First-principles data

DFT-r2SCAN run on ZnS (zinc sulfide) in F-43m, under uniaxial tension along [110], all other stress components relaxed finished: true stress σ at a tensile strain of 15% = 10.2 GPa, true stress σ at a tensile strain of 17.5% = 10.9 GPa, true stress σ at a tensile strain of 20% = 11.5 GPa, true stress σ at a tensile strain of 22.5% = 11.7 GPa, true stress σ at a tensile strain of 25% = 11.8 GPa, true stress σ at a tensile strain of 27.5% = 11.9 GPa